formula & space group & system & theory & remark & electron affinity [eV] & experiment \\
\hline
BaZnO$_2$ (10$\bar{1}$0) surface & P3$_1$21, No. 152 & film thickness 6.8 Å & DFT-PBEsol & - & 2.28 & - \\
delta-GaSe & P63mc & sheet, 2 layers & PBE0@PBE & - & 3.19 & GaSe (phase not stated): electron affinity 3.35 eV \\
LiCl & - & (10$\bar{1}$0) slab, approx. thickness 14 Å, Br instead of the outermost Cl & DFT-PBE & - & 1.99 & - \\
KAgSiO$_3$ (001) surface & C2/c, No. 15 & film thickness 7.5 Å & DFT-PBE & - & 2.65 & - \\
NaCuSe (100) surface & P4/nmm, No. 129 & film thickness 8.1 Å & revPBE & - & 2.90 & - \\
wurtzite AlAs (10$\bar{1}$0) surface & P6$_3$mc, No. 186 & film thickness 6.9 Å & HSE03 & - & 3.67 & AlAs (zincblende, F-43m): electron affinity 3.5 eV (298 K) \\
MnZnBr4 & P2/m & sheet, 1 layer & rev-vdW-DF2 & - & 4.75 & - \\
ordered MoS$_{1.5}$Se$_{0.5}$ & Cm, No. 8 & nanosheet, number of layers: 1 & DFT-PBE & doubtful & 4.32 & - \\